First-principles data

HSEsol run on FrAsH (C2/m, monoclinic), (010) slab, 11.5 Å thick film (remark: doubtful: it includes the strain energy of another functional's geometry) finished: surface energy = 0.33 J/m2
HISS run on BeZn₃Te₄ (I-42m, tetragonal), (100) slab, 8.9 Å thick film finished: calculated bandgap energy = 1.84 eV
PET-OMat-S (machine-learned potential) run on Ti₄CrGe₃ (I4/mcm, tetragonal), (101) slab, 8.8 Å thick film finished: surface energy = 1.74 J/m2
r²SCAN run on Hf₃PtAl₃Ge₂ (P31m, trigonal), neutral antisite Ge on the Al sublattice (Ge_Al), 27-atom host supercell, chemical potentials taken from the elemental phases finished: defect formation enthalpy ΔH_f = 1.17 eV